Simulation summary

1. 3C-silicon carbide, Er incorporated on the C sublattice, 1×10²⁰ cm⁻³ defects in the +3 charge state, Er displaced on relaxation into an interstitial–vacancy-like pair, without phonon–carrier scattering: PBEsol (partly with r2SCAN force constants) + T-matrix and Boltzmann transport (remark: the same calculation in r2SCAN missed its lab check on dopants that give free carriers; the defect's scattering is probably a little low; may not be converged in the phonon mesh; from a small supercell, whose images affect the defect strongly) 300 K lattice thermal conductivity with phonon MFPs boundary-limited to 20 nm 24.4 W m-1 K-1, 300 K lattice thermal conductivity with phonon MFPs boundary-limited to 100 nm 45.1 W m-1 K-1, 300 K lattice thermal conductivity with phonon MFPs boundary-limited to 1000 nm 61.8 W m-1 K-1